Simulation summary

the aqueous cleavage of the Si-Si bond of Si(OH)F-Si on an edge of a ten-atom cage cut from silicon and capped with H, as on a (100) face (a cluster model of silicon) by acid hydrolysis with H3O⁺ (3 further explicit waters, etchant at 1 mol/L, a second alternative to the lowest path found, direct path with no adduct) was studied in ωB97M-V/C-PCM//B3LYP-D4 (remark: this method missed its lab check; probably too high, as the hydronium must stay beside the bond), where its overall free-energy barrier ΔG‡ (25 °C, largest climb from the reactants or any earlier minimum) equals 153.3 kJ/mol.
the aqueous cleavage of the Zn-O bond of Zn(OH)(H2O)2-OIn(OH)2(H2O) (a cluster model of an oxide of In, Ga, Zn or Sn, such as IGZO or ITO) by HF with H3O⁺ (via initial addition of the incoming ligand to the metal, 1 M etchant as a preformed complex, 3 added explicit waters) was studied in ωB97M-V/SMD//B3LYP-D4 (remark: this method missed its lab check; the metal has fewer neighbors than in many solids, so may react far more easily than its film; the metal may hold too few waters; ωB97M-V's barriers on metals are below measured ones; forms with a further bridge, which can be much lower, were left out), where its overall free-energy barrier ΔG‡ (25 °C, largest climb from the reactants or any earlier minimum) equals 34.8 kJ/mol and its log10(k_Eyring/s⁻¹) per bond at 25 °C with 1 mol/L pre-associated etchant equals 6.7.
Within r2SCAN-D4/SMD//B3LYP-D4, the aqueous cleavage of the Hf-O bond of HfF3-OHf(OH)3 (a cluster model of HfO2) by HF (3 further explicit waters, etchant at 1 mol/L, an alternative to the lowest path found, a path on which the metal first binds the new group) (remark: this method missed its lab check; the metal has fewer neighbors than in many solids, so may react far more easily than its film; the metal may hold too few waters; ωB97M-V's barriers on metals are below measured ones; forms with a further bridge, which can be much lower, were left out) is found to have an overall free-energy barrier ΔG‡ (25 °C, largest climb from the reactants or any earlier minimum) of 59.7 kJ/mol.
Within DLPNO-CCSD(T)/CBS//B3LYP-D4 plus ωB97M-V/SMD solvation, the aqueous oxidation of the Si-H bond of SiH2(NH2)-H (a cluster model of hydrogen-rich nitride or polysilazane) by peracetic acid (stepwise oxidative pathway, 1 M etchant, 3 added explicit waters) (remark: this method missed its lab check; probably overstates the barrier, as another protonated group would leave first) is found to have an overall free-energy barrier ΔG‡ (25 °C, largest climb from the reactants or any earlier minimum) of 57.7 kJ/mol and a log10 of the per-bond transition state theory rate in s⁻¹ at 25 °C in 1 M etchant of 2.7.
Within ωB97M-V/SMD//B3LYP-D4, the aqueous cleavage of the Si-O bond of Si(OH)2F-OH by water (3 further explicit waters, in pure water, associative path) (remark: this method missed its lab check) is found to have an overall free-energy barrier ΔG‡ (25 °C, largest climb from the reactants or any earlier minimum) of 59.5 kJ/mol and a lg(k/s⁻¹) per bond from Eyring theory in pure H2O at 25 °C of 2.4.
the aqueous cleavage of the Si-H bond of SiH2(GeH3)-H (a cluster model of SiGe) by acid hydrolysis with H3O⁺ (3 further explicit waters, etchant at 1 mol/L, direct path with no adduct) was studied in LC-ωPBE-D3(BJ)/SMD//B3LYP-D4 (remark: this method missed its lab check; probably too high, as the hydronium must stay beside the bond), where its overall free-energy barrier ΔG‡ (25 °C, largest climb from the reactants or any earlier minimum) equals 133.5 kJ/mol and its log10 of the per-bond transition state theory rate in s⁻¹ at 25 °C in 1 M etchant equals -10.6.
Within LC-ωPBE-D3(BJ)/SMD//B3LYP-D4, water attack on Si(OH)3-OH with Si–O bond rupture under aqueous conditions (model with 2 extra explicit waters, reacting associatively in pure water) (remark: this method missed its lab check) is found to have an overall free-energy barrier ΔG‡ (25 °C, largest climb from the reactants or any earlier minimum) of 96.7 kJ/mol and a lg(k/s⁻¹) per bond from Eyring theory in pure H2O at 25 °C of -4.2.
the Si-Si bond rupture of SiHF-Si under attack by water (with help from NH3) in aqueous solution, on an edge of a ten-atom cage of silicon with H caps, as on a (100) face (cluster model) (3 additional explicit H₂O, etchant at 1 mol L⁻¹, associative reaction path) was studied in r2SCAN-D4/SMD//B3LYP-D4 (remark: this method missed its lab check), where its overall free-energy barrier ΔG‡ (25 °C, largest climb from the reactants or any earlier minimum) equals 27.9 kJ/mol and its log10 of the per-bond transition state theory rate in s⁻¹ at 25 °C in 1 M etchant equals 7.9.
Within LC-ωPBE-D3(BJ)/SMD//B3LYP-D4, Hf-O bond breaking in the cluster Hf(OH)3-OY(OH)2(H2O), modelling doped or mixed HfO2, by H2O2 in aqueous solution, the O-O bond of H2O2 kept intact (3 additional explicit water molecules, 1 M etchant, pathway in which the metal first binds the incoming group) (remark: this method missed its lab check; the metal has fewer neighbors than in many solids, so may react far more easily than its film; the metal may hold too few waters; ωB97M-V's barriers on metals are below measured ones; forms with a further bridge, which can be much lower, were left out) is found to have an overall free-energy barrier ΔG‡ (25 °C, largest climb from the reactants or any earlier minimum) of 61.0 kJ/mol and a log10 of the per-bond transition state theory rate in s⁻¹ at 25 °C in 1 M etchant of 2.1.
Within ωB97M-V/SMD//B3LYP-D4, Si–Si bond breaking by F⁻ attack on SiH2(SiH3)-SiH3 in water (cluster model for Si) (no added explicit waters, c(etchant) = 1 mol dm⁻³, via an associative pathway) (remark: this method missed its lab check; rough, as its top isn't a saddle; with so few waters the barrier may be far off) is found to have an overall free-energy barrier ΔG‡ (25 °C, largest climb from the reactants or any earlier minimum) of 51.1 kJ/mol, a log10 of the per-bond transition state theory rate in s⁻¹ at 25 °C in 1 M etchant of 3.8 and an Eyring log(k_2/M⁻¹ s⁻¹) per bond at 25 °C and infinite dilution of 8.5.
Within PBE0-D3(BJ)/SMD//B3LYP-D4, the aqueous oxidation of the Si-P bond of SiH2(OH)-PH2 (a cluster model of phosphorus-doped silicon) by H2O2 with F⁻ (3 further explicit waters, etchant at 1 mol/L, its parts already together, an alternative to the lowest path found, multistep oxidation) (remark: this method missed its lab check) is found to have an overall free-energy barrier ΔG‡ (25 °C, largest climb from the reactants or any earlier minimum) of 75.5 kJ/mol.
the breaking of the Si-Ge bond in a cluster model of SiGe, SiH2(GeH3)-GeH3, on reaction with HF2⁻ in the aqueous phase (2 additional explicit H₂O, etchant at 1 mol L⁻¹, associative reaction path) was studied in ωB97M-V/C-PCM//B3LYP-D4 (remark: this method missed its lab check; ωB97M-V's barriers for Ge and SiGe are far above those from measured etch rates), where its overall free-energy barrier ΔG‡ (25 °C, largest climb from the reactants or any earlier minimum) equals 83.6 kJ/mol and its log10 of the per-bond transition state theory rate in s⁻¹ at 25 °C in 1 M etchant equals -1.9.
Within r2SCAN-D4/SMD//B3LYP-D4, Cd-Se bond breaking by HF(aq) in CdSe modeled as a Cd(OH)(H2O)2-SeH cluster (3 extra explicit H2O, [etchant] = 1 M, direct, adduct-free alternative to the lowest pathway found) (remark: this method missed its lab check; the metal has fewer neighbors than in many solids, so may react far more easily than its film; the metal may hold too few waters; ωB97M-V's barriers on metals are below measured ones) is found to have an overall free-energy barrier ΔG‡ (25 °C, largest climb from the reactants or any earlier minimum) of 61.8 kJ/mol.
GeH2(GeH3)-H + H2O2 + HF in water, oxidation at the Ge-H bond (cluster model of germanium) (3 extra waters included explicitly, relative to the preassociated etchant at 1 M, single-step oxidation path) was studied in PBE0-D3(BJ)/SMD//B3LYP-D4 (remark: this method missed its lab check; B3LYP-D4 and ωB97M-V disagree, so the saddle may be misplaced; ωB97M-V's barriers for Ge and SiGe are far above those from measured etch rates), where its overall free-energy barrier ΔG‡ (25 °C, largest climb from the reactants or any earlier minimum) equals 120.0 kJ/mol and its log10(k_Eyring/s⁻¹) per bond at 25 °C with 1 mol/L pre-associated etchant equals -8.2.
aqueous-phase scission of the silicon–oxygen bond in SiF3-OSiH3 (a molecular model for SiO2) by the F⁻ ion (microsolvated with 1 extra explicit H₂O, c(etchant) = 1 mol L⁻¹, associative mechanism, an alternative to the lowest path found) was studied in PBE0-D3(BJ)/SMD//B3LYP-D4 (remark: this method missed its lab check; rough, as a constrained structure stands in for a saddle; with so few waters the barrier may be far off), where its overall free-energy barrier ΔG‡ (25 °C, largest climb from the reactants or any earlier minimum) equals 77.7 kJ/mol.
the breaking of the Ta-O bond in a cluster model of Ta2O5, TaO(OH)2-OTaO(OH)2, on reaction with OH⁻ in the aqueous phase (cluster-continuum, 1 added explicit waters, etchant at 1 M, hydrolysis path) was studied in ωB97M-V/SMD//B3LYP-D4 (remark: this method missed its lab check; the metal has fewer neighbors than in many solids, so may react far more easily than its film; the metal may hold too few waters; with so few waters the barrier may be far off; ωB97M-V's barriers on metals are below measured ones; forms with a further bridge, which can be much lower, were left out), where its overall free-energy barrier ΔG‡ (25 °C, largest climb from the reactants or any earlier minimum) equals 48.2 kJ/mol and its log10 of the per-bond transition state theory rate in s⁻¹ at 25 °C in 1 M etchant equals 4.3.
the oxidative attack of H2O2 together with NH3 on the Si–Si bond of the silicon model cluster SiH(SiH3)F-SiH3 in water (stepwise oxidation mechanism, with 3 additional explicit waters, etchant as a preformed complex at 1 M) was studied in ωB97M-V/C-PCM//B3LYP-D4 (remark: this method missed its lab check), where its overall free-energy barrier ΔG‡ (25 °C, largest climb from the reactants or any earlier minimum) equals 41.7 kJ/mol and its log10(k_Eyring/s⁻¹) per bond at 25 °C with 1 mol/L pre-associated etchant equals 5.5.
HF2⁻-induced rupture of the Si–Si bond in the model SiGe cluster Si(OH)3-Si(SiH3)2GeH3 in water (3 additional explicit H₂O, etchant at 1 mol L⁻¹, associative reaction path) was studied in ωB97M-V/C-PCM//B3LYP-D4 (remark: this method missed its lab check), where its overall free-energy barrier ΔG‡ (25 °C, largest climb from the reactants or any earlier minimum) equals 38.5 kJ/mol and its log10 of the per-bond transition state theory rate in s⁻¹ at 25 °C in 1 M etchant equals 6.1.
the breaking of the Zr-O bond in a cluster model of ZrO2, Zr(OH)3-OZr(OH)3, on reaction with HF2⁻ in the aqueous phase (2 additional explicit water molecules, 1 M etchant, pathway in which the metal first binds the incoming group) was studied in ωB97M-V/C-PCM//B3LYP-D4 (remark: this method missed its lab check; the metal has fewer neighbors than in many solids, so may react far more easily than its film; the metal may hold too few waters; ωB97M-V's barriers on metals are below measured ones; forms with a further bridge, which can be much lower, were left out), where its overall free-energy barrier ΔG‡ (25 °C, largest climb from the reactants or any earlier minimum) equals 66.4 kJ/mol and its log10 of the per-bond transition state theory rate in s⁻¹ at 25 °C in 1 M etchant equals 1.2.
SiF3–OSi(OH)3 + H2O (aqueous Si–O cleavage assisted by HF, SiO2 cluster model) (3 additional explicit H₂O, etchant at 1 mol L⁻¹, associative reaction path) was studied in ωB97M-V/SMD//B3LYP-D4 (remark: this method missed its lab check; another of the molecules may react from a side branch more easily), where its overall free-energy barrier ΔG‡ (25 °C, largest climb from the reactants or any earlier minimum) equals 36.6 kJ/mol and its log10 of the per-bond transition state theory rate in s⁻¹ at 25 °C in 1 M etchant equals 6.4.
Within LC-ωPBE-D3(BJ)/SMD//B3LYP-D4, N(CH3)4⁺-assisted Si–Ge cleavage by aqueous OH⁻ in the SiH3-GeH3 model of SiGe (3 more waters included explicitly, 1 mol dm⁻³ etchant with its components already associated, proceeds associatively) (remark: this method missed its lab check; ωB97M-V's barriers for Ge and SiGe are far above those from measured etch rates) is found to have an overall free-energy barrier ΔG‡ (25 °C, largest climb from the reactants or any earlier minimum) of 49.6 kJ/mol and a log10(k_Eyring/s⁻¹) per bond at 25 °C with 1 mol/L pre-associated etchant of 4.1.
Within r2SCAN-D4/SMD//B3LYP-D4, Si-Br bond cleavage in Si(SiH3)3-Br (cluster model of halogen-etched Si) by aqueous OH⁻ (no extra explicit H2O, [etchant] = 1 M, direct route, no adduct) (remark: this method missed its lab check; rough, as its top isn't a saddle; with so few waters the barrier may be far off) is found to have an overall free-energy barrier ΔG‡ (25 °C, largest climb from the reactants or any earlier minimum) of 17.3 kJ/mol and a log10 of the per-bond transition state theory rate in s⁻¹ at 25 °C in 1 M etchant of 9.8.
Within PBE0-D3(BJ)/SMD//B3LYP-D4, the aqueous cleavage of the W-O bond of WO2(OH)-OWO2OH (a cluster model of WO3) by OH⁻ (4 further explicit waters, etchant at 1 mol/L, hydrolysis) (remark: this method missed its lab check; the metal has fewer neighbors than in many solids, so may react far more easily than its film; the metal may hold too few waters; ωB97M-V's barriers on metals are below measured ones; forms with a further bridge, which can be much lower, were left out) is found to have an overall free-energy barrier ΔG‡ (25 °C, largest climb from the reactants or any earlier minimum) of 48.5 kJ/mol and a log10 of the per-bond transition state theory rate in s⁻¹ at 25 °C in 1 M etchant of 4.3.
Within DLPNO-CCSD(T)/CBS//B3LYP-D4 plus ωB97M-V/SMD solvation, the Si–H bond-breaking reaction of SiH(GeH3)(OH)–H, a cluster model for SiGe, with OH⁻(aq) (3 added explicit waters, c(etchant) = 1 mol/L, associative path instead of the lowest path located) (remark: this method missed its lab check) is found to have an overall free-energy barrier ΔG‡ (25 °C, largest climb from the reactants or any earlier minimum) of 72.3 kJ/mol.